DFT results

r2SCAN+rVV10 run on near-interface indium dangling bond (backed by two arsenic atoms and one oxygen atom) in a stack of HfO2 on indium-terminated InAs(001), 0.3 Å into the InAs from interface 1, the upper cation-terminated (001) face of InAs against HfO2, total charge 0, reaction: among the atoms of In• + HF, a step that breaks As-In and F-H and forms As-H (remark: one path at one site in one model; not checked against measurements) finished: initial-state energy relative to the isolated neutral dangling bond and gas-phase HF = -0.37 eV, E_FS relative to neutral DB + HF(g) = -0.75 eV